DFT results

monoclinic HfO$_2$ (space group P2$_1$/c), Ba$_{Hf}$-H$_{i}$ complex, μ$_{tot}$(q = +1) = 0 μB, μ$_{tot}$(q = 0) = 1 μB / r²SCAN (remark: one charge is never the lowest (negative U); the carrier changes its orbital on the way; from an extrapolated curve; such barriers missed their lab check, and real ones can be far lower) / classical barrier to electron trapping by the defect in charge state +1, from configuration-coordinate curves: 0.01 eV / Marcus barrier for conduction-band electron capture by the +1 charge state: 0.00 eV
hexagonal La2O3 (space group P-3m1), Cr on La's site, net spin 2 μB at charge +1 and 3 μB at charge 0 / HISS (remark: from an extrapolated curve; such barriers missed their lab check, and real ones can be far lower) / classical barrier to electron trapping by the defect in charge state +1, from configuration-coordinate curves: 0.17 eV
rutile GeO$_2$, point defect Mo$_{Ge}$, μ$_{tot}$(q = 0) = 2 μB, μ$_{tot}$(q = -1) = 3 μB / DD-r²SCAN (remark: such barriers missed their lab check, and real ones can be far lower) / classical barrier to electron trapping by the defect in charge state 0, from configuration-coordinate curves: 0.00 eV / Marcus barrier for conduction-band electron capture by the 0 charge state: 0.00 eV
wurtzite GaN, Ca$_{Ga}$-P$_{N}$ complex, net magnetization 0 μB (q = +1), 1 μB (q = 0), metastable geometry for q = 0 / r²SCAN (remark: one vibration describes it poorly; from an extrapolated curve; such barriers missed their lab check, and real ones can be far lower) / classical barrier to electron trapping by the defect in charge state +1, from configuration-coordinate curves: 0.08 eV / Marcus barrier for conduction-band electron capture by the +1 charge state: 0.00 eV / classical hole trapping barrier from configuration-coordinate potential energy curves, defect charge 0 before capture: 0.65 eV / Marcus-theory energy barrier to hole capture, initial charge 0: 0.29 eV
low quartz (SiO$_2$), Al$_{Si}$-H$_{i}$ complex, μ$_{tot}$(q = +1) = 1 μB, μ$_{tot}$(q = 0) = 0 μB / HISS (remark: from an extrapolated curve; such barriers missed their lab check, and real ones can be far lower) / classical hole trapping barrier from configuration-coordinate potential energy curves, defect charge 0 before capture: 0.09 eV / Marcus-theory energy barrier to hole capture, initial charge 0: 0.11 eV
monoclinic ZrO$_2$ (space group P2$_1$/c), point defect Bi$_{Zr}$, μ$_{tot}$(q = +1) = 0 μB, μ$_{tot}$(q = 0) = 1 μB / DD-r²SCAN (remark: one charge is never the lowest (negative U); the host also self-traps holes; such barriers missed their lab check, and real ones can be far lower) / classical hole trapping barrier from configuration-coordinate potential energy curves, defect charge 0 before capture: 0.59 eV / Marcus-theory energy barrier to hole capture, initial charge 0: 0.41 eV
Ga1 In1 O4 Zn1 (space group P2/m), W$_{In}$-Vac$_{Ga}$ complex, with an ordered cation distribution, In sublattice site surrounded by 6 O at 2.19 Å on average, net spin moment 2 μB when the charge is +2 and 1 μB when it is +1 / HSE06 (remark: from an extrapolated curve; such barriers missed their lab check, and real ones can be far lower) / classical barrier to electron trapping by the defect in charge state +2, from configuration-coordinate curves: 0.35 eV
wurtzite AlN (space group P63mc), B on Al's site next to a vacancy of N, net spin 1 μB at charge 0 and 0 μB at charge -1 / r²SCAN (remark: a lower electronic state was found; one vibration describes it poorly; such barriers missed their lab check, and real ones can be far lower) / classical barrier to electron trapping by the defect in charge state 0, from configuration-coordinate curves: 0.28 eV / Marcus barrier for conduction-band electron capture by the 0 charge state: 0.11 eV / Marcus-theory energy barrier to hole capture, initial charge -1: 1.15 eV